Crystal  Symmetry  Functional  Debye temperature from elastic constants [K]
In$_{2}$AlAs$_{2}$Sb  Cm  PBEsol  250.1
AuAsTe  P$\bar{1}$  PBEsol  152.7